Q: What does hybrid DFT (HSE06) give for AuAgIn4 in P4/mmm?
A: The mean density of states in a window of roughly ±0.4 eV centred on EF is 0.299 states/eV per atom.